La at the Σ3 (111)[1-10] symmetric tilt grain boundary in fcc Cu, one solute atom per 0.66 nm² by r²SCAN (remark: only its sign was checked against measurements) → Rice-Wang change in work of separation per solute atom, solute at its most stable site on either fracture surface (negative if embrittling) -3.45 eV, W_sep(segregated) − W_sep(clean), solute at the lowest-energy site on either fracture surface -0.83 J m-2
interstitial B at the coincidence interface of IrAl(110) with Ta-terminated WC-type TaN(0001), one solute atom per 1.14 nm², matched at 9:16 surface cells, rotated by 5.9°, TaN strained by -0.4% and -4.2% by PBEsol (remark: the same calculation in r2SCAN missed its lab check; an idealized interface, with no sites tried inside the TaN; the conductor would break within itself first) → free-surface minus interface segregation energy per solute atom (Rice-Wang, negative = embrittling), with the solute on the IrAl fracture surface 0.13 eV
bcc Mo Σ5 (310)[001] symmetrical tilt grain boundary with V impurity, one solute atom per 0.78 nm² by PBEsol (remark: only its sign in r2SCAN was checked against measurements) → Rice-Wang change in work of separation per solute atom, solute at its most stable site on either fracture surface (negative if embrittling) -0.07 eV
molybdenum at the coincidence-lattice interface between Rh(111) and the N-terminated (000-1) face of wurtzite-structure AlN, one solute atom per 0.75 nm², matched at 4:3 surface cells, rotated by 30°, AlN strained by -0.1% and -0.1% by PBEsol (remark: the same calculation in r2SCAN missed its lab check; an idealized interface, with no sites tried inside the AlN) → Rice-Wang change in work of separation per solute atom, solute on the Rh fracture surface (negative if embrittling) -0.09 eV
Cr at the coincidence interface of Cu(111) with N-terminated WC-type TaN(0001), one solute atom per 0.66 nm², matched at 4:3 surface cells, rotated by 30°, TaN strained by -0.6% and -0.6% by r²SCAN (remark: this method missed its lab check; an idealized interface, with no sites tried inside the TaN; the two sides sheared, so it depends on the coverage; the fracture surfaces are metastable) → free-surface minus interface segregation energy per solute atom (Rice-Wang, negative = embrittling), with the solute on the TaN fracture surface -0.91 eV, ΔW_sep/A, solute on the TaN fracture surface -0.22 J m-2
nitrogen at the coincidence-lattice interface between the (111) face of Rh and the (001) face of TiN, one solute atom per 1.00 nm², matched at 16:11 surface cells, rotated by 4.3°, TiN strained by 2.4% and -0.8% by r²SCAN (remark: this method missed its lab check; an idealized interface, with no sites tried inside the TiN; the host has moments that may be an artifact) → Rice-Wang change in work of separation per solute atom, solute on the Rh fracture surface (negative if embrittling) -1.06 eV, Δ(2γ_int), solute on the Rh fracture surface -0.17 J m-2
Mo at the Rh(111)/3C-SiC(111) coincidence interface with Si-terminated SiC, one solute atom per 0.75 nm², matched at 4:3 surface cells, rotated by 30°, SiC strained by 0.7% and 0.7% by r²SCAN (remark: this method missed its lab check; an idealized interface, with no sites tried inside the SiC; the conductor would break within itself first) → Rice-Wang change in work of separation per solute atom, solute on the Rh fracture surface (negative if embrittling) -0.28 eV, Δ(2γ_int), solute on the Rh fracture surface -0.06 J m-2
Co substituting for Si at the (131) twin boundary in C54 TiSi2, one solute atom per 0.73 nm², with a the shortest axis and c the longest by r²SCAN (remark: not checked against measurements) → Rice-Wang change in work of separation per solute atom, solute at its most stable site on either fracture surface (negative if embrittling) 0.30 eV, W_sep(segregated) − W_sep(clean), solute at the lowest-energy site on either fracture surface 0.07 J m-2, fracture-surface segregation energy, lowest over the sites of both surfaces, relative to substitutional solute in bulk TiSi2 (negative = attractive) -0.92 eV
Cr at the coincidence interface of Cu(111) with Ru(0001), one solute atom per 0.72 nm², matched at 13:12 surface cells, rotated by 16.1°, Ru strained by -2.7% and -2.7% by r²SCAN (remark: this method missed its lab check; an idealized interface, with no sites tried inside the Ru; the conductor would break within itself first) → Rice-Wang change in work of separation per solute atom, solute on the Cu fracture surface (negative if embrittling) 0.20 eV, Δ(2γ_int), solute on the Cu fracture surface 0.04 J m-2
Ru substituting for Co at the (112)[1-10] Σ3 symmetric tilt grain boundary in fluorite-type CoSi2, one solute atom per 1.04 nm² by PBEsol (remark: not checked against measurements; the fracture surfaces are metastable) → Rice-Wang change in cleavage work per impurity atom (negative when embrittling), impurity left in place on cleavage 0.51 eV
Mn substituting for Ni at the coincidence interface of NiAl(110) with Ru(0001), one solute atom per 0.93 nm², matched at 8:15 surface cells, rotated by 30°, Ru strained by -0.2% and -2.2% by r²SCAN (remark: this method missed its lab check; an idealized interface, with no sites tried inside the Ru; the conductor would break within itself first) → free-surface minus interface segregation energy per solute atom (Rice-Wang, negative = embrittling), with the solute on the NiAl fracture surface 0.23 eV, ΔW_sep/A, solute on the NiAl fracture surface 0.04 J m-2
Fe at the coincidence interface between Cu(111) and bcc Ta(110), one solute atom per 0.78 nm², matched at 14:10 surface cells, rotated by 10.2°, Ta strained by 3.1% and -2.7% by PBEsol (remark: the same calculation in r2SCAN missed its lab check; an idealized interface, with no sites tried inside the Ta; the conductor would break within itself first) → Rice-Wang change in work of separation per solute atom, solute on the Cu fracture surface (negative if embrittling) 0.39 eV
Bi at the Cu(111)/3C-SiC(111) coincidence interface with Si-terminated SiC, one solute atom per 0.72 nm², matched at 13:9 surface cells, rotated by 13.9°, SiC strained by -1.4% and -1.4% by PBEsol (remark: the same calculation in r2SCAN missed its lab check; an idealized interface, with no sites tried inside the SiC; the conductor would break within itself first) → Rice-Wang change in work of separation per solute atom, solute on the Cu fracture surface (negative if embrittling) -2.08 eV
Ni-site W at the Σ11 symmetric tilt grain boundary with (113) boundary plane and [1-10] tilt axis in fluorite NiSi2, one solute atom per 0.72 nm² by r²SCAN (remark: not checked against measurements; the cut leaves faces that lie above the crystal's plain ones) → Rice-Wang change in work of separation per solute atom, solute at its most stable site on either fracture surface (negative if embrittling) 0.70 eV, W_sep(segregated) − W_sep(clean), solute at the lowest-energy site on either fracture surface 0.16 J m-2, fracture-surface segregation energy, lowest over the sites of both surfaces, relative to substitutional solute in bulk NiSi2 (negative = attractive) -0.03 eV
Cu-for-Sc substitution at the coincidence-type interphase boundary between (111)-oriented Al3Sc and (0001)-oriented Ti, one solute atom per 0.87 nm², matched at 1:4 surface cells, rotated by 0°, Ti strained by -1.6% and -1.6% by r²SCAN (remark: this method missed its lab check; an idealized interface, with no sites tried inside the Ti; the conductor would break within itself first) → Rice-Wang change in work of separation per solute atom, solute on the Ti fracture surface (negative if embrittling) 1.59 eV, Δ(2γ_int), solute on the Ti fracture surface 0.29 J m-2
sulfur substituting for nickel at the coincidence interface between Si-terminated NiSi2(111) and Si-terminated 3C-SiC(111), one solute atom per 1.13 nm², matched at 9:13 surface cells, rotated by 13.9°, SiC strained by 2.9% and 2.9% by r²SCAN (remark: this method missed its lab check; an idealized interface, with no sites tried inside the SiC; the conductor would break within itself first; includes a transfer of charge that parted faces wouldn't have) → free-surface minus interface segregation energy per solute atom (Rice-Wang, negative = embrittling), with the solute on the SiC fracture surface -2.27 eV, ΔW_sep/A, solute on the SiC fracture surface -0.32 J m-2
grain-boundary Si in fcc Al, S11 (332)[1-10] symmetric tilt boundary, one solute atom per 1.12 nm² by PBEsol (remark: only its sign in r2SCAN was checked against measurements) → Rice-Wang change in cleavage work per impurity atom (negative when embrittling), impurity left in place on cleavage 0.08 eV
Al substituting for W at the coincidence interface of tetragonal WSi2(110) with Si-terminated 3C-SiC(111), one solute atom per 0.71 nm², matched at 4:9 surface cells, rotated by 0.2°, SiC strained by -1.7% and -2.5% by RPBE (remark: the same calculation in r2SCAN missed its lab check; an idealized interface, with no sites tried inside the SiC) → free-surface minus interface segregation energy per solute atom (Rice-Wang, negative = embrittling), with the solute on the WSi2 fracture surface -1.34 eV
S at the coincidence interface of Cu(111) with two sheets of 2H-MoS2, one solute atom per 1.04 nm², matched at 19:12 surface cells, rotated by 6.6°, MoS2 strained by -0.2% and -0.2% by rev-vdW-DF2 (remark: the same calculation in r2SCAN missed its lab check; an idealized interface, with no sites tried inside the MoS2; includes a transfer of charge that parted faces wouldn't have) → free-surface minus interface segregation energy per solute atom (Rice-Wang, negative = embrittling), with the solute on the MoS2 fracture surface 1.44 eV
W-for-Ti substitutional defect at the coincidence heterointerface between C54 TiSi2(001) and Ru(0001), one solute atom per 0.79 nm², matched at 1:3 surface cells, rotated by 29.9°, Ru strained by 2% and 1.4%, with a the shortest axis and c the longest by PBEsol (remark: the same calculation in r2SCAN missed its lab check; an idealized interface, with no sites tried inside the Ru; the conductor would break within itself first) → free-surface minus interface segregation energy per solute atom (Rice-Wang, negative = embrittling), with the solute on the TiSi2 fracture surface 0.06 eV
bismuth at the coincidence-lattice interface between Cu(111) and the N-terminated (000-1) face of wurtzite-structure AlN, one solute atom per 0.72 nm², matched at 13:9 surface cells, rotated by 13.9°, AlN strained by -2.2% and -2.2% by r²SCAN (remark: this method missed its lab check; an idealized interface, with no sites tried inside the AlN; the cell's two interfaces act on each other across the thin layer; may depend strongly on the coverage; the fracture surfaces are metastable; the conductor would break within itself first; includes a transfer of charge that parted faces wouldn't have) → free-surface minus interface segregation energy per solute atom (Rice-Wang, negative = embrittling), with the solute on the AlN fracture surface -3.45 eV, ΔW_sep/A, solute on the AlN fracture surface -0.77 J m-2
Zr at the Mo/TaN coincidence phase boundary, (110) plane of Mo against the Ta-terminated (0001) plane of WC-type TaN, one solute atom per 1.05 nm², matched at 15:14 surface cells, rotated by 0.4°, TaN strained by 1.4% and -0.7% by RPBE (remark: the same calculation in r2SCAN missed its lab check; an idealized interface, with no sites tried inside the TaN) → Rice-Wang change in work of separation per solute atom, solute on the Mo fracture surface (negative if embrittling) -1.01 eV
Zr at the Σ5 (310)[001] symmetric tilt grain boundary in fcc Rh, one solute atom per 0.91 nm² by PBEsol (remark: only its sign in r2SCAN was checked against measurements) → Rice-Wang change in work of separation per solute atom, solute at its most stable site on either fracture surface (negative if embrittling) 0.43 eV
argon at the commensurate interface between Cu(111) and the Ta-terminated (0001) surface of trigonal Ta2N, one solute atom per 0.72 nm², matched at 13:9 surface cells, rotated by 13.9°, Ta2N strained by -1.2% and -1.2% by r²SCAN (remark: this method missed its lab check; an idealized interface, with no sites tried inside the Ta2N; the conductor would break within itself first) → Rice-Wang change in work of separation per solute atom, solute on the Cu fracture surface (negative if embrittling) -5.69 eV, Δ(2γ_int), solute on the Cu fracture surface -1.27 J m-2
interfacial Nb in the Mo(110)/Si3N4(0001) coincidence interface (beta polymorph of Si3N4), one solute atom per 1.05 nm², matched at 15:2 surface cells, rotated by 19.5°, Si3N4 strained by 3.6% and 1.5% by PBEsol (remark: the same calculation in r2SCAN missed its lab check; an idealized interface, with no sites tried inside the Si3N4; the fracture surfaces are metastable; the parted face has a broken bond, near which the guest sits; includes a transfer of charge that parted faces wouldn't have) → free-surface minus interface segregation energy per solute atom (Rice-Wang, negative = embrittling), with the solute on the Si3N4 fracture surface -0.32 eV